Calculated properties

PbMg26Se27 (space group Fm-3m)
functional: r2SCANh
theoretical SOC-corrected band gap: 2.95 eV
mass density: 4.40 g/cc
formation energy ΔE_cp relative to the most competing phases: 24 meV/atom